Simulation summary

r2SCAN+rVV10 run on initially bare amorphous InGaZnO4, after replacing 7.7 O per nm² by 2 Cl each, 1.16 nm² cell (remark: a rebuilt layer, which a real surface needn't reach; one patch of a glass that a learned potential made) finished: vacuum level shift relative to the unmodified surface, referenced to the electrostatic potential deep in the slab = 1.46 eV
HSE06//r2SCAN+rVV10 run on α-cristobalite SiO2(101) with 4.9 single silanols per nm², after replacing 0.6 OH per nm² by F, 1.63 nm² cell finished: vacuum level shift relative to the unmodified surface, referenced to the electrostatic potential deep in the slab = 0.07 eV
rev-vdW-DF2//r2SCAN+rVV10 run on WZ-ZnO(10-10) (clean surface + 17.9 H_ads per nm²), 1.34 nm² cell (remark: a rebuilt layer, which a real surface needn't reach) finished: vacuum level shift relative to the unmodified surface, referenced to the electrostatic potential deep in the slab = -0.12 eV
HSE06//r2SCAN+rVV10 run on Si(111), with one H on each top Si atom, after replacing 7.8 H per nm² by I, 1.15 nm² cell (remark: r2SCAN+rVV10 missed its lab check on level shifts) finished: vacuum level shift relative to the unmodified surface, referenced to the electrostatic potential deep in the slab = 0.39 eV
HSE06//r2SCAN+rVV10 run on initially bare rutile TiO2(110), after adsorbing 7.8 HCl per nm², 1.15 nm² cell (remark: a rebuilt layer, which a real surface needn't reach; sensitive to the slab's thickness) finished: vacuum level shift relative to the unmodified surface, referenced to the electrostatic potential deep in the slab = 1.41 eV
r2SCAN+rVV10 run on initially clean amorphous HfO2 after adsorption of 2.5 HBr/nm², 1.20 nm² cell (remark: a rebuilt layer, which a real surface needn't reach; one patch of a glass that a learned potential made) finished: vacuum level shift relative to the unmodified surface, referenced to the electrostatic potential deep in the slab = 0.07 eV
rev-vdW-DF2//r2SCAN+rVV10 run on rearranged NH2- and NH-terminated amorphous Si3N4 surface in which 0.9 NH2 groups per nm² have been replaced by chlorine, 1.16 nm² cell (remark: one patch of a glass that a learned potential made) finished: vacuum level shift relative to the unmodified surface, referenced to the electrostatic potential deep in the slab = 0.16 eV
RPBE//r2SCAN+rVV10 run on initially bare m-ZrO2(-111) at an oxygen replacement density of 10.5 nm⁻², with 2 F taking the place of each O, 1.33 nm² cell (remark: a rebuilt layer, which a real surface needn't reach) finished: vacuum level shift relative to the unmodified surface, referenced to the electrostatic potential deep in the slab = 1.93 eV
rev-vdW-DF2//r2SCAN+rVV10 run on rearranged OH-terminated amorphous Al2O3 with 3.6 OH/nm² replaced by Cl, 1.11 nm² cell (remark: a rebuilt layer, which a real surface needn't reach; one patch of a glass that a learned potential made) finished: vacuum level shift relative to the unmodified surface, referenced to the electrostatic potential deep in the slab = 2.25 eV
RPBE//r2SCAN+rVV10 run on initially bare MgO(100) with 2.8 O per nm² removed and 2 Cl put in place of each, 1.41 nm² cell (remark: a rebuilt layer, which a real surface needn't reach) finished: vacuum level shift relative to the unmodified surface, referenced to the electrostatic potential deep in the slab = 2.31 eV
rev-vdW-DF2//r2SCAN+rVV10 run on hydroxylated β-Ga2O3(010) (terminal OH: 5.8 nm⁻², bridging OH: 5.8 nm⁻²) after 8.7 OH → F substitutions per nm², 1.37 nm² cell (remark: a rebuilt layer, which a real surface needn't reach) finished: vacuum level shift relative to the unmodified surface, referenced to the electrostatic potential deep in the slab = 1.66 eV
HSE06//r2SCAN+rVV10 run on initially bare Si0.5Ge0.5(100), with buckled dimers (p(2×2)), after adsorbing 9.8 F per nm², 1.23 nm² cell (remark: a rebuilt layer, which a real surface needn't reach; one random arrangement of the alloy; r2SCAN+rVV10 missed its lab check on level shifts) finished: vacuum level shift relative to the unmodified surface, referenced to the electrostatic potential deep in the slab = 1.00 eV